Calculated properties

amorphous-phase InGaZnO4, O atom (neighbours Zn at 1.90 Å (which has 5 O), In at 2.04 Å (5 O), In at 2.19 Å (6 O)), defect-free, quenched sample 2, 1 eV broadening, energy scale calibrated to ZnO's measured peak by LAK with a full core hole on r2SCAN geometries (remark: such values missed their lab check; a learned potential made the glass) → onset of the O K-edge absorption (where the cross-section reaches 0.25 Mb) 530.99 eV, centroid of the O K-edge absorption (over 528 to 548 eV) 538.34 eV, peak energy of the O K-edge absorption (1st of 3 peaks) 533.2 eV, peak energy of the O K-edge absorption (2nd of 3 peaks) 537.3 eV, peak energy of the O K-edge absorption (3rd of 3 peaks) 539.6 eV